DFT results

| Compound | Space group | System | Method | Result |
|---|---|---|---|---|
| Cs₄GeO₆Ti | Cmc2₁, #36 | - | r2SCAN+rVV10 | mean atomic volume 21.5 A^3/atom |
| BaP | Fm3̄m, #225 | - | r²SCAN | net magnetization 0.49 μB/atom |
| HfZr₂ | P6/mmm, #191 | - | PBEsol, fully quasi-harmonic | full-QHA αV/3 at 300 K (PBEsol) 7.5 10⁻⁶/K |
| Hf₂N₃Pb | P3̄m1, #164 | - | r2SCAN+rVV10 | E_form -1.38 eV/atom |
| kyawthuite (bismuth antimonate) | - | - | HSE06 | computed band gap 4.11 eV |
| Cl₃RbSr | R3̄, #148 | - | r2SCAN+rVV10 | static dielectric constant 4.6 |
| BaSb₄Te₃ | P4/mmm, #123 | wavelength: 633, thickness: 10 | PBEsol, from the optical spectrum | free-carrier plasma frequency ωp 7.96 eV |
| PaSe | P6̄m2, #187 | - | r²SCAN | mass density 10.28 g/cc; E_coh per atom 5.65 eV/atom; D(EF) 0.409 per eV per atom |
| ThSi4O10 | P4/ncc | - | r²SCAN | mean atomic volume 15.3 A^3/atom |
| C₂InLiO₆ | C2/c, #15 | - | HSE06 | E_form -1.62 eV/atom |
| O₆Pd₃SbZn₂ | C2/m, #12 | - | a learned potential, on a structure that the potential relaxed and DFT didn't | volume after relaxation with a machine-learning interatomic potential instead of DFT 12.07 A^3/atom; formation energy from a machine-learning potential on its own relaxed structure without DFT relaxation -1.168 eV/atom; MLIP energy above competing phases (MLIP-relaxed structure, no DFT relaxation) 86 meV per atom |
| CoH₅KLi | Amm2, #38 | - | r²SCAN | maximum zone-center phonon frequency without the nonanalytic correction 1852 cm^-1; position of the strongest IR band 1496 cm^-1; relative contribution of the strongest band to the total infrared intensity 57 %; integrated intensity of the strongest infrared band 6072 km/mol per formula unit; total IR intensity per unit volume 122.26 km/mol per Å³ |